We ran r2SCAN on Ti3Co2Zn3 (space group P-62m) and found that its nearest neighbours (Ti–Co) is 2.47 Å and its nearest neighbours (Zn–Zn) is 2.61 Å.
When CoPdRhS4 (space group Imma) is calculated with HSE06, the computed band gap is 0.00 eV.